Calculations on a surface O atom (bonded to Hf, and to Si of the adsorbate; accepting an H bond from O; level with the adsorbate-free surface's top heavy atom) beside the adsorbed product of the step O-Si(OEt)3* + H2O → O-Si(OH)(OEt)2* + EtOH (earlier: Si(OEt)4 binds at O-H and loses OEt as EtOH) on hydroxylated m-HfO2(-111) slab with 2.3 singly coordinated and 2.3 bridge-bonded OH groups per nm² of surface (coverage = 0.76/nm2) with r²SCAN ΔSCF on r²SCAN+rVV10 geometries (remark: its lab check passed, but had no case like this; the product may have lower forms) yield an O 1s BE (vs. E_vac of the adsorbate-free surface, one-point calibration to experiment) of 535.26 eV, an O 1s BE shift from the substrate signal of 0.06 eV, an initial-state term of ΔEB(O 1s) relative to the substrate line of -0.61 eV and an O 1s core-level shift from the substrate line (final-state part only) of 0.67 eV. With DD-PBE0 on HSE06 geometries, we obtain for a complex of a Mg-for-Al substitution and a Cu interstitial (Mg_Al–Cu_i) in α-Al2O3 (R-3c, No. 167) (charge +1, spin 1/2, about C1 symmetry, nucleus: O with 3 Al at 1.87 to 2.08 Å, 1 Cu at 1.94 Å and 1 Mg at 2.08 Å, 1.94 Å from the atom with the most spin) a ¹⁷O A_iso of -35.4 MHz, an anisotropic part b of the ¹⁷O hyperfine interaction (A∥ = a_iso + 2b) of -13.8 MHz and an atomic spin population (Voronoi partitioning) of 0.070 electrons. With BEEF-vdW on rev-vdW-DF2 geometries, we obtain for an ordered monolayer of the amine C18H39N (R-NH2 → RNH2*, R = octadecyl) on unpassivated (110) face of rutile-structured TiO2 (3.49 × 10¹⁴ molecules/cm², 2 per cell) (remark: not checked against measurements; sensitive to the slab's thickness) an average reaction energy per adsorbate (uncoated surface and gas as reference, negative = favourable) of -1.83 eV. With HSE06 on r²SCAN geometries, we obtain for an O atom (bonded to 2 Ga and 2 Zn; 3.00 Å from the defect) at an O vacancy (charge 0; the missing O was bonded to 2 Ga and 1 Zn; nearest metals Zn at 1.4 Å, Ga at 1.7 Å, Ga at 3.0 Å, Ga at 3.1 Å and Ga at 3.4 Å) in amorphous ternary oxide containing gallium and zinc in a mole ratio of 1 to 1 (remark: such values missed their lab check; a learned potential made the glass) a ¹⁷O NMR quadrupolar coupling parameter C_Q of 2.84 MHz. With r²SCAN ΔSCF on r²SCAN+rVV10 geometries, we obtain for a Cl atom (bonded to Ta) of intact adsorbed TaCl5 on distorted form of the adsorbate-free c-TaN(100) surface (coverage = 0.65/nm2) (remark: not checked against measurements; the thin slab distorts; the surface is metastable, as it has a lower form; the slab is probably too thin, so it may be 0.4 eV off) an initial-state part of the Cl 2p3/2 shift (relative to Cl bonded to Ta in gaseous TaCl5, a mean over 5 such atoms, after adding the adsorbate-free surface's work function) of -3.28 eV. With DD-PBE0 on HSE06 geometries, we obtain for a complex of a Ge-for-Al substitution and a H interstitial (Ge_Al–H_i) in wurtzite AlN (P6_3mc, No. 186) (charge -1, spin 1/2, about Cs symmetry, nucleus: Al with 4 N at 1.87 to 1.90 Å, 6.23 Å from the atom with the most spin, mean of 2 alike) (remark: this charge is never the stable one; rough, as it's sensitive to the k-mesh; the isotropic part lacks core polarization) an a_iso(²⁷Al) of 7.43 MHz and a b(²⁷Al) = (A∥ − A_iso)/2 of 0.14 MHz. Calculations on a complex of an Al-for-Zr substitution and a H interstitial (Al_Zr–H_i) in HfZrO4 (hafnium zirconium oxide) (Pc, No. 7) (total magnetization (μB): 1 for q = -1, 0 for q = -2, metastable minimum for q = -1) with r2SCAN (remark: one charge is never the lowest (negative U); such barriers missed their lab check, and real ones can be far lower) yield a Marcus barrier for electron capture in charge state -1 of 0.07 eV. Calculations on the reaction 1/2 F2(g) → F(surface) on initially bare 4H-SiC(11-20) after adsorption of 11.2 F per nm² (surface area of 1.07 nm² per cell) with rev-vdW-DF2//r²SCAN+rVV10 (remark: r2SCAN+rVV10 missed its lab check on metals; a rebuilt layer, which a real surface needn't reach) yield an avg. reaction energy, zero to current coverage of -4.37 eV and an average ΔE of reaction over the coverage range from 7.5 per nm² to the present coverage of -4.46 eV.